{"compound": "SrO-Ta₂O₅-Y₂O₃-Al₂O₃ glass (molar ratio 59.2:26.8:9.2:4.9)", "method": "r²SCAN", "remark": "a learned potential made the glass", "static relative permittivity": 13.8}
{"compound": "Si₄₄Te₃₉Ge₁₇ glass", "method": "r²SCAN", "remark": "a learned potential made the glass", "static relative permittivity": 15.9}
{"compound": "SnO₂-Ga₂O₃-ZnO-HfO₂ glass (molar ratio 67.7:7.5:15.1:9.7)", "method": "r2SCAN with HSE06's shift", "remark": "a learned potential made the glass", "computed optical band gap (Tauc) [eV]": 2.59, "n at 633 nm": 2.052}
{"compound": "amorphous Si83Al9B8 oxynitride with 40% N", "method": "r2SCAN with HSE06's shift", "remark": "a learned potential made the glass", "computed optical band gap (Tauc) [eV]": 5.44, "n at 633 nm": 1.710}
{"compound": "Se₅₉Sb₂₂As₁₉ glass", "method": "r2SCAN with HSE06's shift", "remark": "a learned potential made the glass", "n at 1550 nm": 3.104}
{"compound": "Si₀.₇₃H₀.₂₇ glass (ρ = 2.090 g/cm³)", "method": "r2SCAN+rVV10", "remark": "a learned potential made the glass", "E [GPa]": 81.8, "average coordination number": 3.98, "average bond length d_avg [Å]": 2.342, "energy of formation ΔEf [eV per atom]": 0.212, "pressure (p) [GPa]": 1.7}
{"compound": "amorphous Sb40Se36Te24", "method": "r2SCAN+rVV10", "remark": "a learned potential made the glass", "density ρ [g/cc]": 5.499, "E [GPa]": 18.2, "average coordination number": 2.59, "average bond length d_avg [Å]": 2.750, "energy of formation ΔEf [eV per atom]": -0.112}
{"compound": "Al₀.₆₈Si₀.₂Lu₀.₁₂O₀.₈₅N₀.₅ glass", "method": "r2SCAN with HSE06's shift", "remark": "a learned potential made the glass", "computed optical band gap (Tauc) [eV]": 4.89, "n at 633 nm": 1.867}
{"compound": "Te₅₀Se₄₅Si₅ glass", "method": "r2SCAN+rVV10", "remark": "a learned potential made the glass", "density ρ [g/cc]": 5.031, "E [GPa]": 17.0, "average coordination number": 2.25, "average bond length d_avg [Å]": 2.596, "energy of formation ΔEf [eV per atom]": 0.0319}
{"compound": "La₂O₃-TiO₂-HfO₂ glass (molar ratio 28.2:44.9:26.9)", "method": "r2SCAN with HSE06's shift", "remark": "a learned potential made the glass", "computed optical band gap (Tauc) [eV]": 4.54, "n at 633 nm": 2.123}
{"compound": "ZnO-SnO₂-Ga₂O₃ glass (molar ratio 47.5:42:10.5)", "method": "r2SCAN with HSE06's shift", "remark": "a learned potential made the glass", "n at 633 nm": 2.049}
{"compound": "ZnO-SiO₂-Ga₂O₃ glass (molar ratio 58.7:32.6:8.7)", "method": "r2SCAN with HSE06's shift", "remark": "a learned potential made the glass", "n at 633 nm": 1.781}
{"compound": "SiO₂-P₂O₅-ZnO-La₂O₃ glass (molar ratio 73.3:12.2:10.5:4.1)", "method": "r2SCAN+rVV10", "remark": "a learned potential made the glass", "density ρ [g/cc]": 2.786, "E [GPa]": 58.3, "mean number of nearest neighbours around a cation": 4.17, "average bond length d_avg [Å]": 1.729, "energy of formation ΔEf [eV per atom]": -2.79}
{"compound": "Se₆₈Ge₂₃As₉ glass", "method": "r2SCAN with HSE06's shift", "remark": "a learned potential made the glass; this method failed a lab check: Tauc gap, between like materials", "computed optical band gap (Tauc) [eV]": 1.67}
{"compound": "Se₆₀Sb₂₅Ga₁₅ glass", "method": "r2SCAN with HSE06's shift", "remark": "a learned potential made the glass", "n at 1550 nm": 3.074}
{"compound": "SiO₂-Al₂O₃ glass (molar ratio 75:25)", "method": "a learned potential", "density ρ [g/cc]": 2.384, "atomic density [atoms/nm³]": 71.23, "mean cation co-ordination number": 4.099}
{"compound": "HfO₂-Y₂O₃-Al₂O₃ glass (molar ratio 70.1:22.7:7.1)", "method": "r²SCAN", "remark": "a learned potential made the glass", "static relative permittivity": 19.1}
{"compound": "SiO₂-B₂O₃-Al₂O₃-TiO₂ glass (molar ratio 59.8:12.8:9.1:18.3)", "method": "r2SCAN with HSE06's shift", "remark": "a learned potential made the glass", "computed optical band gap (Tauc) [eV]": 4.42, "n at 633 nm": 1.602}
{"compound": "SnO₂-ZnO-WO₃ glass (molar ratio 60:25:15)", "method": "r²SCAN", "remark": "a learned potential made the glass", "static relative permittivity": 15.2}
{"compound": "La₀.₅₆Hf₀.₄₄O₁.₄₁N₀.₂₁ glass", "method": "r²SCAN", "remark": "a learned potential made the glass", "static relative permittivity": 24.3}
{"compound": "Si₀.₈₈Zr₀.₁₂O₀.₃₈N₁.₀₈ glass", "method": "r²SCAN", "remark": "a learned potential made the glass", "static relative permittivity": 9.48}
{"compound": "Se₃₇Ge₂₄S₂₀Ag₁₉ glass", "method": "r²SCAN", "remark": "a learned potential made the glass", "static relative permittivity": 13.2}
{"compound": "non-crystalline Fe₅₉B₃₀Mo₁₁", "method": "r²SCAN", "remark": "a learned potential made the glass", "density ρ [g/cc]": 7.526, "average bond length d_avg [Å]": 2.447, "energy of formation ΔEf [eV per atom]": 0.0164}
{"compound": "In₂O₃-ZnO-Al₂O₃ glass (molar ratio 44.2:45:10.9)", "method": "r²SCAN", "remark": "a learned potential made the glass", "static relative permittivity": 14.8}
{"compound": "La₂O₃-doped Al₂O₃ glass (17 mol% La₂O₃)", "method": "r2SCAN with HSE06's shift", "remark": "a learned potential made the glass", "n at 633 nm": 1.762}
{"compound": "SiO₂-CaO glass (molar ratio 82:18)", "method": "r2SCAN+rVV10", "remark": "a learned potential made the glass", "density ρ [g/cc]": 2.428, "E [GPa]": 69.2, "mean number of nearest neighbours around a cation": 4.29, "average bond length d_avg [Å]": 1.792, "energy of formation ΔEf [eV per atom]": -3.04}
{"compound": "SnO₂-ZnO-Al₂O₃-In₂O₃ glass (molar ratio 56:29.7:10.3:4)", "method": "r2SCAN+rVV10", "remark": "a learned potential made the glass", "density ρ [g/cc]": 5.962, "E [GPa]": 121, "mean number of nearest neighbours around a cation": 5.29, "average bond length d_avg [Å]": 2.020, "energy of formation ΔEf [eV per atom]": -1.97}
{"compound": "Se₆₄Ge₁₉Sb₁₇ glass", "method": "r2SCAN+rVV10", "remark": "a learned potential made the glass", "density ρ [g/cc]": 4.555, "E [GPa]": 15.2, "average coordination number": 2.56, "average bond length d_avg [Å]": 2.478, "energy of formation ΔEf [eV per atom]": -0.201}
{"compound": "amorphous Hf57Ta37Zr6 oxide", "method": "r2SCAN+rVV10", "remark": "a learned potential made the glass", "density ρ [g/cc]": 8.429, "E [GPa]": 114, "mean number of nearest neighbours around a cation": 6.13, "average bond length d_avg [Å]": 2.060, "energy of formation ΔEf [eV per atom]": -3.42}
{"compound": "Si₀.₅₇B₀.₃Ca₀.₁₃O₀.₆₂N₀.₇₃ glass", "method": "r2SCAN+rVV10", "remark": "a learned potential made the glass", "density ρ [g/cc]": 2.580, "E [GPa]": 112, "mean number of nearest neighbours around a cation": 3.93, "average bond length d_avg [Å]": 1.789, "energy of formation ΔEf [eV per atom]": -1.85}
{"compound": "amorphous Al63Y28Si9 oxynitride with 29% N", "method": "r²SCAN", "remark": "a learned potential made the glass", "static relative permittivity": 11.4}
{"compound": "amorphous Si82Mg18 oxynitride with 9% N", "method": "r²SCAN", "remark": "a learned potential made the glass", "per-atom formation energy [eV per atom]": -2.719}